Computed values

| Formula | Symmetry | Case | Method | Result | measured |
|---|---|---|---|---|---|
| tetragonal indium(III) selenide | I4_1/amd | - | DFT-HSE06 | computed E_gap 1.1 eV | In2Se3 (α): band gap 1.2 eV |
| monoclinic MgZn2Mo2O9 | P2_1/m | - | DFT-r2SCAN | net spin moment 0.0 μB per atom | - |
| monoclinic Pd3B | P2_1/c | (011) surface | DFT-r2SCAN | specific surface energy 1.5 J m-2 | - |
| Bi2Zn3S6 | I-43m | - | r2SCAN+rVV10 | net spin moment 0.0 μB per atom | - |